[r²SCAN] Zn2SiO4 in Pmn21: crystal density = 4.24 g/cm3, ΔE vs. competing phases = 20 meV per atom, energy of cohesion = 4.95 eV atom⁻¹; vs expt.: Zn2SiO4 (willemite, R-3): density 4.17 g/cm³ (X-ray density from cell)
[r²SCAN] Sc3SnB in Pm-3m: crystal density = 4.37 g/cm3, ΔE vs. competing phases = -11 meV per atom, energy of cohesion = 4.99 eV atom⁻¹, DOS at the Fermi level = 0.24 per eV per atom
[Boltzmann equation in r2SCAN+rVV10] PbPtSe₃ in P2₁/m, #11: fractional contribution of intermode tunnelling to κ_ph at T = 300 K from the phonon Boltzmann equation in r2SCAN = 1.80 %, mean fractional phonon linewidth at T = 300 K from r²SCAN Boltzmann transport calculations = 0.96 %
[r²SCAN] NaSi2As3 in Cc: average volume per atom = 23.2 A^3/atom
[HSE] Re₂IrB₆ in P6̄2m, #189: theoretical bandgap = 0.00 eV
[G0W0 from r2SCAN] Sr₃PbSeS₃ in Pm3̄m, #221: G₀W₀ valence-band complexity factor = 0.9, single-shot GW effective mass of holes in the lightest direction = 0.20 m0, G0W0 hole effective mass along the heaviest direction = 0.20 m0, assured hole complexity factor (G0W0) = 0.9, assured DOS mass m_d* for holes from G₀W₀ = 0.18 m0
[GGA-PBEsol] Ca₂Mo₂C₃ (311̄) surface in C2/m, #12: E_surf = 1.34 J/m²
[strained cells' levels (r2SCAN, without spin-orbit coupling)] Ba2AuP in Cmcm: deformation potential constant for holes = 1.5 eV
[r²SCAN] KHg2 in Imma: intrinsic resistivity at 300 K = 56.7 μΩ cm
[Boltzmann equation in the hybrid HSE06] behierite (TaBO₄), temperature: 300: mean phonon thermal conductivity at 300 K from Boltzmann transport with the HSE06 hybrid functional = 48.48 W m⁻¹ K⁻¹, lattice thermal conductivity along the least conductive direction at 300 K (BTE, HSE06) = 44.77 W m⁻¹ K⁻¹, anisotropy factor κ_lat(max)/κ_lat(min) at T = 300 K from the BTE with the HSE06 hybrid functional = 1.25, average phonon linewidth-to-frequency ratio at 300 K from the Boltzmann transport equation with HSE06 = 0.62 %, HSE06 BTE fraction of phonon thermal conductivity arising from intermode tunneling at 300 K = 0.94 %
[r2SCAN, quasi-harmonic to first order] NaLiN2 in Pnma: r2SCAN-calculated average linear thermal expansivity at T = 300 K = 29.8 ×10⁻⁶ K⁻¹, r2SCAN-calculated mean Grüneisen constant at 300 K = 1.44, (∂P/∂T)_V at 300 K (r2SCAN) = 4.19 MPa/K
[HSEsol] Na₂PdH₆ in Fm3̄m, #225: magnetic moment = 0.00 μB per atom
[r²SCAN] BaSr₂GaO₄F in I4/mcm, #140: magnetic moment = 0.00 μB per atom
[r²SCAN] BaBi3O4SeI in Pm, (001) surface, another cut (remark: may be polar): E_surf = 0.76 J/m²
[r²SCAN] B1 MgS (100) surface: ionisation energy = 5.72 eV
[r²SCAN] Cs₆MgTl₆Sn₆ in R3̄, #148: average volume per atom = 41.7 A^3/atom
[r2SCAN, of the electrons alone, at long wavelengths] ZnBeGe₂N₄ in I4̄, #82: double refraction = 0.030, refr. index = 2.300
[r2SCAN+U] Y₃Cu₃O₈ in P2₁, #4: average volume per atom = 13.4 A^3/atom
[HSE] monoclinic WO₂: formation energy per atom = -1.88 eV atom⁻¹; vs expt.: formation enthalpy -590 kJ/mol (298 K)
[GGA-PBEsol] TiTaRu₂ in Fm3̄m, #225: crystal density = 12.07 g/cm3, ΔE vs. competing phases = 25 meV per atom, DOS at the Fermi level = 0.85 per eV per atom
[r²SCAN] MgAu₂O₃ in P6₃22, #182: B_0 = 137 GPa
[DD-RSH-CAM with spin-orbit coupling] CsSbAs in C2/m, #12: theoretical E_g^dir − E_g (DD-RSH-CAM) = 0.03 eV
[Boltzmann equation in PET-OMat, on a structure that the potential relaxed and DFT didn't] LiFeO₂ in I4̄2d, #122, temperature: 300: off-diagonal fraction κ_OD/κ_L at 300 K (phonon Boltzmann transport, MLFF) = 1.24 %, 4ph share of the total scattering rate of heat-carrying phonons at 300 K (phonon BTE with an ML potential) = 5.3 %, phonon mean-free-path at a normalised accumulated thermal conductivity of 0.5 at 300 K (Peierls–Boltzmann equation, ML interatomic potential) = 41.6 nm, κ_lat (a axis, 300 K, MLIP-BTE) = 14.35 W m⁻¹ K⁻¹, κ_L along b at 300 K (BTE, MLIP) = 14.35 W m⁻¹ K⁻¹, c-axis lattice thermal conductivity at 300 K from the Boltzmann transport equation with a machine-learned potential = 18.85 W m⁻¹ K⁻¹
[r²SCAN] HfTa₂N₂ in P6₃/mmc, #194: average volume per atom = 12.6 A^3/atom